Calculated properties

According to r2SCAN, La<sub>4</sub>PdCu<sub>3</sub> (Pmm2, No. 25) has a B<sub>0</sub> of 53 GPa.
According to r2SCAN, the (20-25) surface of MoB3 (R-3m) has a vacuum work function of 4.88 eV.
At the r2SCAN+rVV10 level, AgCdAlTe<sub>3</sub> (Cm, No. 8) shows a ρ<sub>calc</sub> of 5.50 g cm⁻³, a decomposition energy ΔE<sub>d</sub> (compound minus competing phases) of 20 meV per atom and an E<sub>coh</sub> of 3.04 eV atom⁻¹.
At the r2SCAN level, Ga<sub>4</sub>C<sub>3</sub> (R-3m, No. 166) shows an average volume per atom of 12.3 Å^3/atom.
At the r2SCAN level, a (110) slab of double perovskite Ba<sub>2</sub>MgWO<sub>6</sub> (Fm-3m, No. 225) shows a surface energy σ of 1.16 J/m2.
At the r2SCAN+rVV10, Reuss's bound at 300 K level, K2MnSe2 (Ibam) shows a B<sub>R</sub> (300 K, r2SCAN) of 23.9 GPa.
According to r2SCAN, NbCuAl (Amm2, No. 38) has a calculated bandgap of 0.00 eV.
According to r2SCAN, ScAu<sub>2</sub> (I4/mmm, No. 139) has an energy width of the hyperbolic regime of 0.00 eV, a C* of 6, a CIE 1976 lightness (L*) of 78, a red–green coordinate a* of -5, a b* color value (+ yellow, − blue) of 4 and a minimum principal-axis plasma energy ħω_p,min of 4.17 eV.
At the r2SCAN level, kappa-Hf<sub>9</sub>W<sub>4</sub>Co shows a resistivity–MFP product of 27.4 10⁻¹⁶ Ω m², a resistivity × electron MFP, best axis of 16.9 10⁻¹⁶ Ω m², a ρλ along the worst axis of 39.8 10⁻¹⁶ Ω m² and a transport spin polarization (negative if minority spins dominate) of 0.00 %.
According to r2SCAN+U, the (010) surface of Ca6AlCr3Si6O24 (C2/c) (remark: may be polar) has a surface energy σ of 1.76 J/m2.
According to HSE06, Cu2MgSiTe4 (I-42m) has a largest eigenvalue of the HSE06 κ<sub>l</sub> tensor at 300 K of 5.79 W/(m·K).
At the r2SCAN level, Ho<sub>2</sub>Al<sub>3</sub>Si<sub>2</sub> (C2/m, No. 12) shows a modulus of elasticity in shear of 74 GPa and a Young's modulus of 176 GPa.
At the r2SCAN, from the elastic constants level, BeSnAsP (Cc, No. 9) shows a compressional wave speed in the polycrystal of 5.52 km/s, a v<sub>t</sub> (polycrystal) of 3.31 km/s and a Θ<sub>D</sub> (elastic) of 392 K.
According to r2SCAN, MnFe<sub>5</sub> (Cmmm, No. 65) has a maximum magnetic moment on an individual atom of 3.45 Bohr magnetons, a magnetization of 2.68 T, an abs(P(E<sub>F</sub>)) of 67 % and an energy advantage of parallel spin alignment over the best alternative arrangement of 25 meV per magnetic atom.
According to a model fitted to full electron-phonon transport (PBEsol, on bands fitted to HSE06's, with spin-orbit coupling), ordered CuAlTe<sub>0.5</sub>Se<sub>1.5</sub> (C2, No. 5) (remark: not converged) has a peak directionally averaged thermoelectric power factor for holes, predicted by a model fit to full matrix elements of 14 μW/(cm K²).
At the r2SCAN level, RbNbO(P<sub>2</sub>O<sub>7</sub>) (P2<sub>1</sub>/c, No. 14) shows a formation enthalpy of -2.59 eV atom⁻¹.